At the r²SCAN+rVV10 level, Mo0.25W0.75S2 on PtTeS shows an interlayer binding energy of 16.6 meV/Å^2, a d_int of 3.32 angstrom and an interlayer dipole step of -0.135 eV.
According to r²SCAN+rVV10, Ta(110) in contact with Ti-terminated Ti2AlN(0001) (211 MAX structure) has a W_sep of 5.11 J/m2, a work of adhesion (capped at twice the metal surface energy) of 5.11 J/m2, an equilibrium wetting angle θ_eq of 38.1 ° and a metal–substrate distance of 2.44 angstrom.
At the HSE06 + spin-orbit coupling level, the Ga0.3125In0.6875P–InP heterointerface, strained to InP (001) shows a CBO (InP − Ga0.3125In0.6875P) of -0.0749 eV, a VBO (Ga0.3125In0.6875P − InP) of 0.130 eV, a computed bandgap of Ga0.3125In0.6875P of 1.33 eV and a computed bandgap of InP of 1.38 eV.
According to r2SCAN, Sc4C2S (R-3m) (remark: the magnetic order is undecided) has a magnetic moment per atom of 0.1 μ_B/atom.
At the r²SCAN+rVV10 level, Fm-3m Ir(100)/F-43m InAs(100) (remark: this method failed a lab check: work of separation) shows a W_sep of 3.80 J/m2.
At the r²SCAN+rVV10 level, I4/mmm TiAl3(001)/Fm-3m TaN(100), fit 2 shows a W_sep of 2.77 J/m2, a shortest interatomic distance across the interface of 2.15 angstrom and a work function of TiAl3 minus that of TaN of 1.31 eV.
At the r²SCAN+rVV10 level, Pm-3m KMgF3(110)/Fd-3m Ge(110), fit 2 shows a W_sep of 0.673 J/m2, a shortest interatomic distance across the interface of 2.11 angstrom and a dipole potential step across the interface of -1.35 eV.
At the r2SCAN level, the ZrO2–AgCa interface (remark: a learned potential made the glass) shows a work function of the separated electrode of 2.88 eV and an unrelaxed interfacial separation energy per unit area of 2.61 J/m2.
At the r2SCAN level, the interface between CoAl and InGaP2(110) shows an interfacial energy γ of 1.32 J/m2.
According to r2SCAN, the interface between Sc3Si5 and InAs(100) has an interfacial energy γ of 0.130 J/m2.
At the r²SCAN+rVV10 level, Fm-3m TiN(100)/P6/mmm AlB2(0001), fit 3 shows a W_sep of 1.98 J/m2, a shortest interatomic distance across the interface of 2.39 angstrom and a work function of TiN minus that of AlB2 of -3.14 eV.
According to r²SCAN+rVV10 with HSE06 band edges, a Pnma ZrGe(110)/Cmcm InI(111) Schottky contact (remark: this method failed a lab check: a barrier's change between two metals on one substrate) has an n-type Schottky barrier height of 0.685 eV and a p-type Schottky barrier height of 0.731 eV.
According to r²SCAN+rVV10 with HSE06 band edges, Fm-3m Cs2TeCl6(111) on a R-3m Bi2Te2S(0001) substrate has a VBO (Cs2TeCl6 − Bi2Te2S) of -1.31 eV and a CBO (Cs2TeCl6 − Bi2Te2S) of 1.64 eV.
At the r²SCAN+rVV10 level, I-43m Li3NbO4(100)/F-43m BN(100) shows a W_sep of 1.92 J/m2, a shortest interatomic distance across the interface of 1.39 angstrom and a dipole potential step across the interface of -1.89 eV.
At the r2SCAN level, L12 TiAl3 (Pm-3m) shows a r2SCAN work of adhesion to Cu(001) of 2.51 J/m2, an interfacial energy with Cu(001) (r2SCAN) of 0.32 J/m2 and a W_ad/W_coh with Cu(001) (r2SCAN) of 0.718.
At the r²SCAN+rVV10 level, I4/mmm Pa(101)/Fm-3m CrN(100) (remark: this method failed a lab check: work of separation) shows a W_sep of 3.35 J/m2.
According to r²SCAN+rVV10, R-3 ScCl3(0001)/P63/mmc WSe2(0001) has a W_sep of 0.212 J/m2, a shortest interatomic distance across the interface of 3.58 angstrom and a dipole potential step across the interface of -0.0288 eV.
According to r²SCAN+rVV10, I4/mcm TlInSe2(100)/F-43m GaAs(111)B has a W_sep of 0.392 J/m2, a shortest interatomic distance across the interface of 2.39 angstrom and a dipole potential step across the interface of 0.539 eV.
At the r²SCAN+rVV10 with HSE06 band edges level, Pmmm KAuO2(011) on a P42/mnm TiO2(110) substrate shows a VBO (KAuO2 − TiO2) of 0.125 eV and a CBO (KAuO2 − TiO2) of -0.350 eV.
According to r²SCAN+rVV10 with HSE06 band edges, Pnma MoO3(100) on an Immm CsO(011) substrate has a VBO (MoO3 − CsO) of -2.44 eV and a CBO (MoO3 − CsO) of -2.47 eV.
According to r2SCAN, hexagonal Ti6AlGe (P-6m2) has a cell volume per atom of 16 Å3/atom.
According to r²SCAN+rVV10, R-3m RbErS2(0001)/P63/mmc MoTe2(0001) has a W_sep of 0.217 J/m2, a shortest interatomic distance across the interface of 3.67 angstrom and a dipole potential step across the interface of -2.17 eV.
At the r²SCAN+rVV10 with HSE06 band edges level, a Pm-3m AuZn(100)/F-43m InP(110) Schottky contact (remark: this method failed a lab check: a barrier's change between two metals on one substrate) shows an n-type Schottky barrier height of 0.552 eV and a p-type Schottky barrier height of 0.830 eV.
At the r²SCAN+rVV10 level, Pm-3m CoAl(110) on Pnma Bi2S3(100) shows a shortest interatomic distance across the interface of 2.24 angstrom and a dipole potential step across the interface of 0.563 eV.
At the r²SCAN+rVV10 level, Pm-3m TmAu(110)/F-43m ScPdSb(110) (remark: this method failed a lab check: work of separation) shows a W_sep of 2.16 J/m2.
At the r²SCAN+rVV10 level, Pnma NiSi(111)/I4/mmm Bi2O2Se(101), fit 2 shows a shortest interatomic distance across the interface of 1.99 angstrom and a dipole potential step across the interface of 1.11 eV.
At the r²SCAN+rVV10 level, Im-3m Li(100) on P4/nmm TaMoN(001) shows a W_sep of 1.57 J/m2, a shortest interatomic distance across the interface of 1.92 angstrom and a work function of Li minus that of TaMoN of 0.390 eV.
According to r2SCAN, L21 ScCu2In has a r2SCAN work of adhesion to Al(001) of 2.67 J/m2 and a W_ad/W_coh with Al(001) (r2SCAN) of 1.245.
According to r2SCAN, orthorhombic Sc2CrC3 (Pbam) has a formation energy of -0.5 eV/atom.
According to r²SCAN+rVV10, Fm-3m Ni(110)/Fm-3m Cu(110), fit 3 has a W_sep of 4.82 J/m2, a shortest interatomic distance across the interface of 2.43 angstrom and a work function of Ni minus that of Cu of -0.210 eV.
According to r2SCAN, thortveitite-type calcium pyroarsenate has a formation energy of -2.3 eV/atom.
According to r²SCAN+rVV10 with HSE06 band edges, a P4/mmm MnAl(001)/Fd-3m CoAl2O4(110) Schottky contact, fit 2 (remark: this method failed a lab check: a barrier's change between two metals on one substrate) has an n-type Schottky barrier height of 2.22 eV and a p-type Schottky barrier height of 2.87 eV.